DFT results

Compound; Space group; Theory; Formation energy from the elements [eV atom⁻¹]
Ag2TcI6; R-3; rVV10; -0.5